DFT results

Calculations on orthorhombic Ta3TiSi4 in #69 with PW91 yield an average volume per atom of 15.7 Å³/atom.

With DFT-PBE, we obtain for Fe2Co3PtNi2 in R3m an average volume per atom of 11.9 Å³/atom.

Calculations on monoclinic Sn8Se5S3 in #8 with rev-vdW-DF2 yield an average volume per atom of 26.4 Å³/atom.

Calculations on trigonal MnCoS2 in #164 with PET-OMat-S (machine-learned potential) yield an average volume per atom of 14.0 Å³/atom.